Simulation summary

In4NPSb2 [I-4]
functional: r2SCAN50
V/N: 25.4 Å³ per atom

GaAlB2As4 [Amm2]
functional: MS2
V/N: 18.0 Å³ per atom

LaYO4 [P1]
functional: GGA-PBEsol
V/N: 13.9 Å³ per atom

FeNi2MgN [P4/mmm]
functional: r²SCAN
V/N: 11.2 Å³ per atom

K2RbBiF6 [R3], +1% biaxial strain in the (11-20) plane
functional: LDA
V/N: 19.6 Å³ per atom

ZrTiSi2 [P21/m]
functional: HISS
V/N: 15.9 Å³ per atom

KAg2SbSe4 [I-42m], +0.5% biaxial strain in the (100) plane
functional: r2SCAN-L
V/N: 29.1 Å³ per atom

CsRb2InI6 [R3]
functional: rev-vdW-DF2
V/N: 51.0 Å³ per atom

BaSrAgBi [F-43m]
functional: GAM
V/N: 38.3 Å³ per atom

ZrPd5As [P4/mmm]
functional: r2SCAN+rVV10
V/N: 16.2 Å³ per atom

ZnAgCu [P3m1]
functional: HSE
V/N: 14.9 Å³ per atom

MgZn2O3 [Pmn21]
functional: r²SCAN
V/N: 11.8 Å³ per atom

YCo2BGe [I4mm]
functional: MACE-MPA-0 (machine-learned potential)
V/N: 13.7 Å³ per atom

sodium azide (NaN3) [R-3m]
functional: PET-OMAD-S (machine-learned potential)
V/N: 14.6 Å³ per atom

Mg5ZnTe6 [P-31m]
functional: PBEsol+SOC
V/N: 25.4 Å³ per atom

InGa2AlP4 [P3m1]
functional: r2SCAN+D3(BJ)
V/N: 21.3 Å³ per atom